Computed values

Formula & Space group & Case & Theory & Calculated band gap [eV] \\
\hline
rhombohedral Ta$_2$RuNiSi$_2$ & R3m, rhombohedral & (11$\bar{2}$0) facet, 10.2 Å thick layer & HISS & 0.2 \\